First-principles data

transition-state theory on HSE06-D3(BJ)//r2SCAN+rVV10 predicts that the reaction Ru(C5H5)* + H2 → RuH* + CpH on amorphous SiO2 with 4.1 OH per nm², carrying the product of O-H* + RuCp2 → O-Ru(C5H5)* + CpH (1.45 nm² cell, gas at 10 Pa) (remark: not checked against measurements; a lower path may exist; a structure isn't fully relaxed; one patch of a glass that a learned potential made; the precursor's own reaction is doubtful; the slab has a lower form) has an activation energy of the reaction from the adsorbed state, from the local Arrhenius slope at 250 °C of 1.45 eV, a log10 k_fwd (k_fwd in s⁻¹, adsorbed reactant) at 250 °C of -1.6, a log k_b (base 10, backward reaction, s⁻¹) at 250 °C of 5.0 and a log10 of forward reaction events per site per second at 250 °C, disregarding the reverse reaction of -8.9. transition-state theory on rev-vdW-DF2//r2SCAN+rVV10 predicts that the reaction HfCp2Cl2 → C10H9Cl2Hf* + H* (by C-H scission; HfCp2Cl2 = dichlorobis(cyclopentadienyl)hafnium) at a full inhibitor layer of (dimethylamino)trimethylsilane (bound by SiMe3(NMe2) → SiC5H14N* + ½ H2; 2.0 per nm²) on clean W(110) surface (1.48 nm² cell, gas at 10 Pa) (remark: not checked against measurements; from a constrained structure, not a true saddle; the inhibitors move aside, over an unknown barrier; the top may be a constrained point on the way into the layer; with estimated vibrations) has an activation energy of the reaction from the adsorbed state, from the local Arrhenius slope at 250 °C of 0.70 eV, a log10 k_fwd (k_fwd in s⁻¹, adsorbed reactant) at 250 °C of 5.3, a log k_b (base 10, backward reaction, s⁻¹) at 250 °C of 0.2 and a decadic logarithm of the reaction probability per incident molecule at 250 °C of -8.6. transition-state theory on ωB97M-V//r2SCAN+rVV10 gives the reaction N-H* + RuCp2 → N-Ru(C5H5)* + CpH (RuCp2 = bis(cyclopentadienyl)ruthenium) at a full inhibitor layer of acetylacetone (enol) (bound by Hacac + NH2* → C5H7O2* + NH3; 3.4 per nm²), less one molecule per cell, on amorphous Si3N4 with 4.3 NH2 and 4.3 NH per nm² (1.16 nm² cell, gas at 10 Pa) (remark: not checked against measurements; its edge-sharing tetrahedra may be unusually reactive; one patch of a glass that a learned potential made; the slab has a lower form; with estimated vibrations) an activation energy of the reaction from the adsorbed state, from the local Arrhenius slope at 250 °C of 3.90 eV, a log10 k_fwd (k_fwd in s⁻¹, adsorbed reactant) at 250 °C of -25.8, a log k_b (base 10, backward reaction, s⁻¹) at 250 °C of 7.7 and a decadic logarithm of the reaction probability per incident molecule at 250 °C of -35.4. transition-state theory on ωB97M-V//r2SCAN+rVV10 predicts that the reaction O-H* + HfI4 → O-HfI3* + HI at a full inhibitor layer of acetylacetone (enol) (bound by Hacac + OH* → C5H7O2* + H2O; 3.3 per nm²) on a-HfO2 with a surface OH coverage of 6.7 per nm² (1.19 nm² cell, gas at 10 Pa) (remark: not checked against measurements; a surface atom is drawn up, over an unknown barrier; an unconfirmed saddle; one patch of a glass that a learned potential made; with estimated vibrations) has an activation energy of the reaction from the adsorbed state, from the local Arrhenius slope at 250 °C of 1.13 eV, a log10 k_fwd (k_fwd in s⁻¹, adsorbed reactant) at 250 °C of 1.5, a log k_b (base 10, backward reaction, s⁻¹) at 250 °C of 6.9 and a decadic logarithm of the reaction probability per incident molecule at 250 °C of -10.9. transition-state theory on HSE06-D3(BJ)//r2SCAN+rVV10 gives the reaction [C3H7O]* + Mo(CO)6 → [C3H7O]Mo(CO)5* + CO at a full inhibitor layer of isopropanol (bound by iPrOH + OH* → C3H7O* + H2O; 3.6 per nm²), less one molecule per cell, on amorphous Al2O3 with 7.2 OH per nm² (1.11 nm² cell, gas at 10 Pa) (remark: not checked against measurements; one patch of a glass that a learned potential made; the slab has a lower form; with estimated vibrations) an activation energy of the reaction from the adsorbed state, from the local Arrhenius slope at 250 °C of 1.38 eV, a log10 k_fwd (k_fwd in s⁻¹, adsorbed reactant) at 250 °C of -0.9, a log k_b (base 10, backward reaction, s⁻¹) at 250 °C of 8.9 and a decadic logarithm of the reaction probability per incident molecule at 250 °C of -11.8. transition-state theory on optB88-vdW//r2SCAN+rVV10 predicts that the reaction Ru(EtCp)(dmpd) → C14H19Ru* + H* (by C-H scission; Ru(EtCp)(dmpd) = (2,4-dimethylpentadienyl)(ethylcyclopentadienyl)ruthenium) at a full inhibitor layer of butylphosphonic acid (bound by BuPO3H2 → PC4H10O3* + ½ H2; 5.7 per nm²), less one molecule per cell, on bare Ru(0001) (1.57 nm² cell, gas at 10 Pa) (remark: not checked against measurements; a higher saddle may lie on the way; an unconfirmed saddle; the reference layer relaxed to a lower form; with estimated vibrations) has an activation energy of the reaction from the adsorbed state, from the local Arrhenius slope at 250 °C of 2.94 eV, a log10 k_fwd (k_fwd in s⁻¹, adsorbed reactant) at 250 °C of -14.3 and a decadic logarithm of the reaction probability per incident molecule at 250 °C of -27.0.